Computed values

- CdSeMoO6, two-dimensional crystal, in-plane strain: -1.5%, biaxial: DFT (LDA) ionization energy 8.7 eV
- ZrNCl, two-dimensional crystal, uniaxial strain of +1.5% in the sheet plane, transverse to the shortest primitive vector: DFT-PBEsol ionization energy 6.7 eV
- Bi2GaSbTe6, sheet: hybrid DFT (HSE06) ionization energy 5.4 eV
- Sb4S3Se3, two-dimensional crystal: HSE06@PBE (remark: doubtful) ionization energy 6.0 eV
- GeSb2Te4, two-dimensional crystal: HSE06@PBE (remark: doubtful) ionization energy 4.6 eV
- Sb2Te3, sheet, -0.5% biaxial strain in its plane: DFT (LDA) ionization energy 5.0 eV
- BSb, sheet, +3.6% biaxial strain in its plane: hybrid DFT (HSE06) ionization energy 4.9 eV
- Al3In2GaSe6Te3, two-dimensional crystal: hybrid DFT (HSE06) (remark: doubtful) ionization energy 5.9 eV
- Sn2SiGeSe8, two-dimensional crystal, in-plane strain: +1.2%, biaxial: DFT-PBE ionization energy 5.9 eV
- InGaSSe, two-dimensional crystal, uniaxial strain of -1% parallel to the shortest primitive vector: HSE03 ionization energy 6.3 eV
- As4P3Br3, two-dimensional crystal, uniaxial strain of +2.4% parallel to the shortest primitive vector: HSE06@PBE (remark: doubtful) ionization energy 5.8 eV
- WS2, two-dimensional crystal: DFT-PBEsol ionization energy 5.7 eV
- Zr2SSe3, sheet: PW91 ionization energy 6.4 eV
- HfTe2, two-dimensional crystal, in-plane strain: +3%, biaxial: SCAN ionization energy 5.0 eV
- ZrS2, sheet, +1.5% uniaxial strain along a shortest lattice vector, other dimensions held: DFT (LDA) ionization energy 6.6 eV
- GeO, two-dimensional crystal: hybrid DFT (HSE06) ionization energy 6.3 eV
- GeSe, two-dimensional crystal, in the GeTe lattice: DFT (LDA) ionization energy 5.5 eV
- InSb3S6, sheet: PBE+D3(BJ) (remark: doubtful) ionization energy 5.5 eV
- Bi2Se3, sheet: r²SCAN+D3(BJ) ionization energy 6.2 eV
- PbCl2, two-dimensional crystal: HSE03 ionization energy 7.8 eV
- BiSbS3, sheet, +0.8% biaxial strain in its plane: HSE06@PBE (remark: doubtful) ionization energy 6.4 eV
- BiSbI6, two-dimensional crystal: hybrid DFT (HSE06) ionization energy 6.7 eV
- Hf2ZrS3Se3, two-dimensional crystal, εxx = +2%, other strain components zero, x ∥ shortest lattice vector: DFT-PBE ionization energy 5.8 eV
- AsSbSTe2, sheet, -1% biaxial strain in its plane: PBE0@PBE ionization energy 5.3 eV